Task: estimate the r2SCAN+rVV10 result for Li2PdTe (lithium palladium telluride) [P63/mmc, no. 194].
Answer: net magnetization 0.00 μ_B/atom

Task: estimate the HSE06 result for antifluorite Li2Te [Fm-3m, no. 225].
Answer: net magnetization 0.00 μ_B/atom